First-principles data

La2CuAuZn4Ge2 (Amm2)
functional: GGA-PBEsol
mean distance from Cu to its 5 nearest neighbours: 2.426 Å